Task: estimate the r2SCAN result for antiperovskite AlPr3C.
Answer: formation enthalpy -0.25 eV per atom